Crystal; Case; Functional; Remark; Shortest distance from the molecule's Mo to the surface's W [Å]
W(110) (clean surface); bis(acetylacetonato)dioxomolybdenum adsorbed, 1.48 nm² cell; r²SCAN+rVV10; a bond of the adsorbed molecule is much longer than in the gas; 2.82